Computed values

PBEsol ΔSCF on r2SCAN+rVV10 geometries predicts that a C atom (in C2H6N; bonded to 3 H and N; C-N 1.44 Å) of the adsorbed product of the step Hf(NMe2)4 → Hf(NMe2)3* + NMe2* on bare AlN(10-10) (coverage 1.08 per nm²) (remark: not checked against measurements; the product may have lower forms) has a core-level C 1s binding-energy shift (relative to C bonded to 3 H and N in gaseous Hf(NMe2)4, a mean over 8 such atoms) of -0.49 eV.
r2SCAN ΔSCF on r2SCAN+rVV10 geometries gives a C atom (in C10H10Y; bonded to H, 2 C and Y; one of 10 alike) of the adsorbed product of the step O-H* + YCp3 → O-Y(C5H5)2* + CpH on silanol-terminated SiO$_{2}$ (α-cristobalite, (101) face) with 4.9 single ≡Si–OH sites per nm² (coverage 0.61 per nm²) (remark: not checked against measurements; the product may have lower forms) a core-level C 1s binding-energy shift (relative to C bonded to H, 2 C and Y in gaseous YCp3) of -0.32 eV, an initial-state part of the C 1s shift (relative to C bonded to H, 2 C and Y in gaseous YCp3) of 0.12 eV and a final-state (screening) part of the C 1s shift (relative to C bonded to H, 2 C and Y in gaseous YCp3) of -0.44 eV.
r2SCAN ΔSCF on r2SCAN+rVV10 geometries predicts that a C atom (bonded to 3 F and C; one of 2 alike) of intact adsorbed hexafluoroacetylacetone (enol) on pristine Si$_{0.5}$Ge$_{0.5}$(100) with buckled dimers in a p(2×2) arrangement (coverage 0.82 per nm²) (remark: not checked against measurements; one random arrangement of the alloy; less sure, as electrons probably drifted into a level that the hole pulls down) has a core-level C 1s binding-energy shift (relative to C bonded to 3 F and C in gaseous Hhfac, a mean over 2 such atoms) of -2.11 eV and a final-state (screening) part of the C 1s shift (relative to C bonded to 3 F and C in gaseous Hhfac, a mean over 2 such atoms) of -1.70 eV.
r2SCAN ΔSCF on r2SCAN+rVV10 geometries gives a C atom (in CH3AlCl; bonded to 3 H and Al) of the adsorbed product of the step O-H* + AlMe2Cl → O-AlMeCl* + CH4 on hydroxylated monoclinic HfO$_{2}$(001) surface (7.6 bridging OH/nm²) (coverage 0.95 per nm²) (remark: not checked against measurements; the product may have lower forms) a core-level C 1s binding-energy shift (relative to C bonded to 3 H and Al in gaseous AlMe2Cl) of -1.84 eV, an initial-state part of the C 1s shift (relative to C bonded to 3 H and Al in gaseous AlMe2Cl) of -0.88 eV and a final-state (screening) part of the C 1s shift (relative to C bonded to 3 H and Al in gaseous AlMe2Cl) of -0.96 eV.